DFT results

Task: estimate the r2SCAN meta-GGA result for orthorhombic BaZn$_{2}$AsN (Cmcm, no. 63).
Answer: volumetric mass density 6.21 g/cm³, cohesive energy 3.06 eV per atom and total density of states (TDOS) at E$_{F}$ 0.001 per eV per atom

Q: What does r2SCAN meta-GGA give for tetragonal La$_{2}$AcAl$_{2}$N$_{3}$ (I4/mmm, no. 139)?
A: The volumetric mass density is 6.57 g/cm³, the energy relative to competing phases is 146 meV per atom, the cohesive energy is 5.25 eV per atom and the total density of states (TDOS) at E$_{F}$ is 0.30 per eV per atom.

Task: estimate the r2SCAN+rVV10 result for orthorhombic CdAl$_{3}$SnAs$_{5}$ (C222, no. 21).
Answer: volumetric mass density 4.62 g/cm³ and cohesive energy 3.52 eV per atom

Task: estimate the r2SCAN+rVV10 result for tetragonal Ba$_{2}$NbO$_{4}$ (I4/mmm, no. 139).
Answer: volumetric mass density 6.43 g/cm³, energy relative to competing phases 3 meV per atom, cohesive energy 6.32 eV per atom and total density of states (TDOS) at E$_{F}$ 0.27 per eV per atom

Q: What does r2SCAN meta-GGA give for monoclinic Ni$_{45}$IrTe$_{32}$ (Pm, no. 6)?
A: The volumetric mass density is 8.26 g/cm³, the energy relative to competing phases is 19 meV per atom, the cohesive energy is 3.86 eV per atom and the total density of states (TDOS) at E$_{F}$ is 0.63 per eV per atom.

Task: estimate the r2SCAN meta-GGA result for CdSiAs2 (Pca21).
Answer: volumetric mass density 5.04 g/cm³, energy relative to competing phases -45 meV per atom and cohesive energy 3.06 eV per atom
Experimentally, CdSiAs2 (chalcopyrite, I-42d) has a density of 5.12 g/cm³ (from lattice constants).

Task: estimate the r2SCAN+rVV10 result for rhombohedral Y$_{6}$WO$_{12}$ (R$\bar{3}$, no. 148).
Answer: volumetric mass density 5.94 g/cm³, energy relative to competing phases -10 meV per atom and cohesive energy 7.29 eV per atom
Experiment gives Y6WO12 (Fm-3m) a density of 6000 kg/m³.

Task: estimate the r2SCAN+rVV10 result for 2H-GaAs.
Answer: volumetric mass density 5.34 g/cm³, energy relative to competing phases 12 meV per atom and cohesive energy 3.48 eV per atom
As measured, GaAs (F-43m) has a density of 5.32 g/cm³ (semi-insulating) and a cohesive energy of 3.26 eV per atom (printed per chemical bond, four bonds per atom pair).

Task: estimate the r2SCAN meta-GGA result for monoclinic MnPt$_{4}$ (P2/m, no. 10).
Answer: volumetric mass density 18.38 g/cm³, energy relative to competing phases 50 meV per atom, cohesive energy 5.56 eV per atom and total density of states (TDOS) at E$_{F}$ 0.94 per eV per atom

Q: What does r2SCAN meta-GGA give for monoclinic TlTaO$_{4}$ (P2/c, no. 13)?
A: The volumetric mass density is 9.68 g/cm³, the energy relative to competing phases is -27 meV per atom and the cohesive energy is 5.72 eV per atom.

Task: estimate the r2SCAN+rVV10 result for monoclinic LiMgCoO$_{3}$ (C2/m, no. 12).
Answer: volumetric mass density 4.63 g/cm³, energy relative to competing phases 26 meV per atom and cohesive energy 5.00 eV per atom

Task: estimate the r2SCAN meta-GGA result for YBiO (P4/nmm).
Answer: volumetric mass density 8.03 g/cm³, energy relative to competing phases 115 meV per atom, cohesive energy 5.42 eV per atom and total density of states (TDOS) at E$_{F}$ 0.13 per eV per atom

Task: estimate the r2SCAN+U result for triclinic Ni$_{4}$V$_{9}$O$_{27}$ (P$\bar{1}$, no. 2).
Answer: volumetric mass density 4.31 g/cm³ and energy relative to competing phases 32 meV per atom

Q: What does r2SCAN meta-GGA give for orthorhombic Ti$_{3}$Co$_{4}$Be$_{7}$Si (Immm, no. 71)?
A: The volumetric mass density is 5.00 g/cm³, the energy relative to competing phases is 20 meV per atom, the cohesive energy is 4.65 eV per atom and the total density of states (TDOS) at E$_{F}$ is 0.48 per eV per atom.

Task: estimate the r2SCAN meta-GGA result for monoclinic Na$_{2}$LiYIn$_{2}$S$_{6}$ (C2/m, no. 12).
Answer: volumetric mass density 3.73 g/cm³, energy relative to competing phases 42 meV per atom and cohesive energy 3.95 eV per atom

Task: estimate the r2SCAN meta-GGA result for hexagonal LiTaW$_{3}$S$_{8}$ (P6$_{3}$/mmc, no. 194).
Answer: volumetric mass density 6.91 g/cm³, energy relative to competing phases -7 meV per atom and cohesive energy 5.47 eV per atom

Q: What does r2SCAN+U give for α-NaVO3 (C2/c)?
A: The volumetric mass density is 2.92 g/cm³ and the energy relative to competing phases is -44 meV per atom.
Experiment gives it a density of 2.91 g/cm³ (α, monoclinic, single crystal, calculated from measured cell, X-ray density).

Task: estimate the r2SCAN meta-GGA result for monoclinic NaSrCaInO$_{4}$ (P2/m, no. 10).
Answer: volumetric mass density 5.01 g/cm³ and cohesive energy 4.77 eV per atom

Q: What does r2SCAN+rVV10 give for tetragonal Cs$_{2}$Mg$_{25}$Te$_{26}$ (P$\bar{4}$m2, no. 115)?
A: The volumetric mass density is 3.87 g/cm³, the energy relative to competing phases is 27 meV per atom and the cohesive energy is 3.15 eV per atom.

Task: estimate the r2SCAN+rVV10 result for tetragonal V$_{2}$O$_{5}$ (I$\bar{4}$, no. 82).
Answer: volumetric mass density 3.76 g/cm³ and cohesive energy 5.90 eV per atom
As measured, V2O5 (Pmmn) has a density of 3358 kg/m³, or 3.358 g/cm³ and a cohesive energy of 5.6292 eV per atom (0 K).

Q: What does r2SCAN meta-GGA give for cubic ScRh$_{2}$In (Fm$\bar{3}$m, no. 225)?
A: The volumetric mass density is 9.30 g/cm³, the energy relative to competing phases is -45 meV per atom, the cohesive energy is 5.25 eV per atom and the total density of states (TDOS) at E$_{F}$ is 0.16 per eV per atom.

Task: estimate the r2SCAN meta-GGA result for cubic Mg$_{3}$Ni$_{2}$ (P4$_{1}$32, no. 213).
Answer: volumetric mass density 4.13 g/cm³, energy relative to competing phases 99 meV per atom, cohesive energy 2.92 eV per atom and total density of states (TDOS) at E$_{F}$ 0.64 per eV per atom

Q: What does r2SCAN meta-GGA give for Co12Zn3InN3 (R-3m)?
A: The volumetric mass density is 8.59 g/cm³, the energy relative to competing phases is 73 meV per atom, the cohesive energy is 4.07 eV per atom and the total density of states (TDOS) at E$_{F}$ is 0.44 per eV per atom.

Q: What does r2SCAN+U+rVV10 give for rhombohedral TiOsO$_{3}$ (R$\bar{3}$, no. 148)?
A: The volumetric mass density is 9.10 g/cm³ and the energy relative to competing phases is 453 meV per atom.